Calculations on C12H24N2S2 in No. 2 (at p = 3 GPa) with r2SCAN+rVV10 yield a hole mass (harmonic mean over directions) of 5.190 m_e.
With r2SCAN meta-GGA, we obtain for AgBSi4N4 in No. 215 a hole mass (harmonic mean over directions) of 1.181 m_e.